First-principles data

DFT-PBEsol gives the 4-formula-unit SrTiO3 perovskite supercell with 3 Ba substituted for Sr (lowest arrangement found, (001) film at -3% biaxial strain, space group P4mm, pseudocubic axes a ≤ b, single domain at 0 K and fixed strain) (remark: the same calculation in r2SCAN+rVV10 missed its lab check; for one orientation of the dopants; the cell is polar, so this may be a frozen ferroelectric's response; omits the quantum motion that keeps real SrTiO3 non-polar) an average static permittivity ⟨εs⟩ of 58.3, a static εr perpendicular to the film surface of 22.7, an εs along a of 76.1, a b-axis static k value of 76.1 and a static k value in the c direction of 22.7.

r²SCAN + T-matrix and Boltzmann transport predicts that interstitial Si in diamond-cubic Ge in Fd-3m (charge +2, no free-carrier scattering, 1e20 defects/cm³, 300 K, relaxation-time approximation) (remark: this method missed its lab check on dopants that give free carriers) has a phonon frequency at 50% thermal conductivity accumulation of 1.1 THz and a phonon MFP at 50% thermal conductivity accumulation of 920 nm.

rev-vdW-DF2 gives the reaction Ir(acac)3* → Ir(acac)2* + acac* on Ir(111) precovered with 1.2 acac per nm² (1.61 nm² cell, acac: acetylacetonate) (remark: the barrier may be far too high, as the path may not begin at the reactant's lowest pose; DFT didn't follow the whole path) a r(Ir···O) of the scissile bond in the transition structure of 2.56 angstrom, a ν_imag of the transition state (magnitude, slab frozen) of 87 1/cm, a net Bader charge of the adsorbate at the transition state of -0.41 e and a ΔE_ZPE‡ for the forward reaction of -0.02 eV.

DFT-r2SCAN predicts that the N(O)–Si(Ga) center in beta-gallium oxide in C2/m (charge 0, on the O site with 4 Ga at 1.87 to 2.07 Å and the Ga site with 4 O at 1.84 to 1.87 Å, atom: Si with 3 O at 1.67 Å and 1 N at 1.70 Å, part of the defect) has a ground-state q_Bader(Si) of 3.16 e.

HSE06 + transition-state theory with r²SCAN prefactors predicts that H_i in low-density a-InGaZnO4 (ρ = 4.75 g/cm³) (N = 168 atoms, sample 3) (remark: a learned potential made the glass; the activation energy is too high, to judge by measurements) has a common logarithm of the defect's diffusion coefficient in cm² s⁻¹, charge state +1, 100 °C of -23.4, a common logarithm of the defect's diffusion coefficient in cm² s⁻¹, charge state +1, 200 °C of -18.8, a common logarithm of the defect's diffusion coefficient in cm² s⁻¹, charge state +1, 300 °C of -15.8 and a common logarithm of the defect's diffusion coefficient in cm² s⁻¹, charge state +1, 400 °C of -13.6.

RPBE + Boltzmann transport with electron-phonon scattering predicts that strontium digermanide in P-3m1 (remark: the same calculation in r2SCAN missed its lab check on Hall coefficients for a constant mean free path; so anisotropic that a polycrystal's value can lie far from the mean) has an ordinary RH (B ∥ a, B → 0, 295 K) of 120 ×10⁻¹⁰ m³/C, an ordinary weak-field Hall coefficient at 295 K with the field along the c axis (negative for electron-like carriers) of 111 ×10⁻¹⁰ m³/C, a direction-averaged ordinary low-field Hall coefficient RH at 295 K (negative for electrons) of 117 ×10⁻¹⁰ m³/C and a 295 K Hall mobility calculated from directional means (phonon scattering only) of 160 cm2/V·s.

HSE06-D3//r²SCAN+rVV10 predicts that HBr adsorbed on α-cristobalite SiO2(101) with a mixed termination of 2.4 trimethylsiloxy and 2.4 OH nm⁻² (molecularly adsorbed at 0.61 per nm²) (remark: not checked against measurements; one of several forms of this termination) has a ΔE_ads (negative means binding) of -0.49 eV.

DFT-r2SCAN gives a threefold-coordinated In atom (two P neighbors, one O neighbor, one dangling bond) near the Al2O3/In-terminated InP(001) interface (0.4 Å into the InP from interface 2, the lower cation-terminated (001) face of InP against Al2O3, total charge 0, reaction: In• + H2 → In-H + H) (remark: one path at one site in one model; the released atom ends up bonded, not free; may include a change elsewhere in the stack; not checked against measurements) a reaction energy for infinitely separated reactants and products of 1.97 eV.

PBE0-D3(BJ) gives the gas-phase reaction PdI2 → PdI + I (remark: not checked against measurements) a BDE_298 of 168.1 kJ/mol and a reaction entropy at 298 K and 1 bar of 116 J/(mol K).

a mean-field microkinetic model on r²SCAN+rVV10//rev-vdW-DF2 (worse than guessing on published processes) gives IrAl thermal ALD on Al/Ir-terminated IrAl(110) using IrH(PF3)4 followed by AlH3(N(CH3)3) (doses: 10 Pa for 2 s then 100 Pa for 10 s, with 5 s purges) (remark: this model missed its lab check; growth from the precursor alone may be false; the cycles deposit an excess of the co-reactant's metal, with solid C favoured; the co-reactant alone keeps depositing its own metal) a net Al gain per ALD cycle at a substrate temperature of 300 °C of 570 atoms/nm², a net Ir gain per ALD cycle at a substrate temperature of 300 °C of 0.00 atoms/nm², a net Al gain per ALD cycle at a substrate temperature of 400 °C of 41000 atoms/nm² and a net Ir gain per ALD cycle at a substrate temperature of 400 °C of 0.0055 atoms/nm².

HISS gives V_O–N complex near the a-SiO2/a-InGaZnO4 interface, model 2 (1.8 Å into the a-SiO2 from interface 2) (remark: one site in one model; not checked against measurements) an Eb(N) at constant q = +2 (vs. free N atom, Eb > 0 means bound) of 0.94 eV, an Eb(N) at constant q = +1 (vs. free N atom, Eb > 0 means bound) of 3.39 eV, an Eb(N) at constant q = 0 (vs. free N atom, Eb > 0 means bound) of 4.40 eV, an energy required to remove the N atom to a free atom, with the Fermi level at the VBM of amorphous InGaZnO4 of 1.97 eV, a binding energy Eb referenced to an isolated N atom, positive for a bound state, for the Fermi level at the middle of the amorphous InGaZnO4 band gap of 1.21 eV and an energy released on binding a free N atom, with the Fermi level at the conduction-band minimum of amorphous InGaZnO4 of 5.14 eV.

PBE0-D3(BJ)//ωB97X-D3(BJ) predicts that gaseous BH2(NEtMe) (name: (ethylmethylamino)borane) (remark: not checked against measurements) has a first adiabatic ionization energy of 8.88 eV.

LC-ωPBE-D3(BJ)/SMD//B3LYP-D4 predicts that the hydrolytic cleavage in water of the germanium–hydrogen bond of germanium modeled as a GeH(GeH3)(OH)–H cluster (pure water, 3 explicit water molecules added, direct reaction, no adduct formed) (remark: this method missed its lab check; ωB97M-V's barriers for Ge and SiGe are far above those from measured etch rates) has a free energy of activation ΔG_act (25 °C, max. rise from reactants or any prior minimum) of 163.3 kJ/mol and a log10 of the Eyring rate constant per bond (s⁻¹) in pure water at 25 °C of -15.8.

r²SCAN ΔSCF predicts that a Ti atom (bonded to 5 N at 2.05 to 2.16 Å; 2.2 Å from the defect's centre; 4.3 Å into the electrode from the electrode's outer plane) at an N vacancy (4.3 Å into the electrode from the electrode's outer plane) in a stack of sandwich of non-crystalline Al2O3 between TiN(001) slabs (oxygen content raised by 5.2 atoms per nm²) (remark: atoms' shifts narrowly missed their lab check; one small model of the interface; the stack has a lower, rebuilt form) has a Ti 2p3/2 CEBE (zero at EF, scale calibrated to one measured line) of 454.76 eV and a Ti 2p core-level shift relative to the mean binding energy inside the defect-free electrode of -0.28 eV.

ωB97X-D3(BJ) gives gaseous ReOF4 (name: tetrafluorooxorhenium) a ZPE correction of 0.356 eV, a lowest normal-mode frequency (harmonic) of 92 1/cm and a highest harmonic frequency of 1161 1/cm.

HSE06 on r²SCAN geometries predicts that a Ga atom (bonded to 4 O; 3.60 Å from the defect) at an O vacancy (charge 0; the missing O was bonded to 3 Ga; nearest metals Ga at 1.4 Å, Ga at 1.6 Å, Ga at 2.1 Å, Ga at 2.8 Å and Ga at 3.4 Å) in In-Ga-Zn oxide (amorphous, 1:4:1 metal atomic ratio) (remark: such values missed their lab check; a learned potential made the glass) has a ⁷¹Ga NMR quadrupolar coupling parameter C_Q of -17.8 MHz.

DFT-HSE06 gives an O vacancy (charge +1; the missing O was bonded to 1 In, 1 Ga and 2 Zn; nearest metals Ga at 1.8 Å, In at 2.0 Å, Zn at 2.6 Å, Zn at 2.8 Å and Zn at 2.9 Å) in In-Ga-Zn oxide (amorphous, 3:1:2 metal atomic ratio) (remark: not checked against measurements; a learned potential made the glass; the structure isn't a minimum in HSE06) an energy relative to the average of the states with one more and one fewer electron (positive means this form is never stable) of 0.96 eV.

DFT-HSE06 predicts that the H(i)–H(i) center in β-silicon nitride in P6_3/m (charge -1, spin 1/2, about Cs symmetry, nucleus: Si with 4 N at 1.71 to 1.73 Å, 3.13 Å from the atom with the most spin, mean of 2 alike) (remark: this charge is never the stable one; the isotropic part lacks core polarization) has a ²⁹Si A-tensor principal component of least magnitude of -83.8 MHz, a ²⁹Si hyperfine parameter A2 (principal values ordered by magnitude) of -84.2 MHz and a largest-magnitude principal value of the ²⁹Si hyperfine tensor of -95.4 MHz.

transition-state theory with Eckart tunneling on PW6B95-D3(BJ)//ωB97X-D3(BJ) predicts that the bimolecular gas-phase exchange SiBr4 + SiH2Cl2 → SiBr3Cl + SiH2BrCl (remark: not checked against measurements) has a log₁₀ of the rate coefficient in cm³ molecule⁻¹ s⁻¹ at 100 °C in the high-pressure limit of -38.7, a log₁₀ of the rate coefficient in cm³ molecule⁻¹ s⁻¹ at 200 °C in the high-pressure limit of -33.5, a log₁₀ of the rate coefficient in cm³ molecule⁻¹ s⁻¹ at 300 °C in the high-pressure limit of -30.1 and a log₁₀ of the rate coefficient in cm³ molecule⁻¹ s⁻¹ at 400 °C in the high-pressure limit of -27.7.

ωB97M-V/SMD//B3LYP-D4 gives the Si–Br bond-breaking reaction in water between H3PO4 and the Si(SiH3)3–Br cluster model of halogen-etched Si (with 3 extra explicit water molecules and 1 M etchant, via an associative route) (remark: this method missed its lab check) an electronic energy ΔE of the prereaction complex referenced to the free reactants of -38.7 kJ/mol, an Eel(TS1, Si-O formation) − Eel(separated reactants) of -37.4 kJ/mol, an electronic energy of the adduct intermediate relative to the separated reactants of -58.7 kJ/mol and an electronic energy of the exit-channel complex relative to the separated-reactant asymptote of -50.8 kJ/mol.

r²SCAN+rVV10//rev-vdW-DF2 gives the reaction Ni(CH2CHCH2)(Cp)* → Ni(cyclo[CCHCHCHCH])(CH2CHCH2)* + H* on Ni(111) (remark: this method puts whole depositions too far uphill) a reaction energy with each species adsorbed separately of -1.84 eV.

DFT (LDA) gives polar orthorhombic (Pca21) HfO2 with Sc on 18.8% of the cation sites and compensating vacancies on 4.69% of the O sites (stress-free, one quasi-random Hf26Sc6O61 cell, single domain, axis 1 the long one and 3 along the polarization as counted from fluorite) (remark: not checked against measurements; the polar phase is strongly distorted; a more distorted form of the stress-free polar phase is lower) a second-order elastic constant C11 of 296 GPa, a second-order elastic constant C22 of 417 GPa, a second-order elastic constant C33 of 424 GPa, a second-order elastic constant C23 of 134 GPa, a second-order elastic constant C13 of 92 GPa and a second-order elastic constant C12 of 124 GPa.

HSE06-D3(BJ)//r²SCAN+rVV10 gives the reaction N-H* + GeCl4 → N-GeCl3* + HCl on amorphous Si2N2O with 1.7 NH2, 3.4 OH and 3.4 NH per nm² (1.18 nm² cell) (remark: r2SCAN+rVV10 missed its lab check on barriers; its edge-sharing tetrahedra may be unusually reactive; one patch of a glass that a learned potential made; the slab has a lower form) an ETS − E(separated reactants) of -0.12 eV.

harmonic transition-state theory on rev-vdW-DF2 predicts that the reaction Ru(EtCp)(dmpd)* + O* → Ru(cyclo[C(CHCH3)CHCHCHCH])(dmpd)* + OH* on Ru(0001) precovered with 7.5 O per nm² (1.59 nm² cell, dmpd: 2,4-dimethylpentadienyl) (remark: this method missed its lab check on clean surfaces' barriers; the barrier may be too high, as the path starts above the reactants' lowest state; may be too fast, as any rise to the separated fragments isn't counted) has a log10 of the forward rate coefficient in s⁻¹ per surface site at 200 °C, for unit coverages of the reactants of -0.8, a log10 of the forward rate coefficient in s⁻¹ per surface site at 300 °C, for unit coverages of the reactants of 1.8 and a log10 of the forward rate coefficient in s⁻¹ per surface site at 400 °C, for unit coverages of the reactants of 3.6.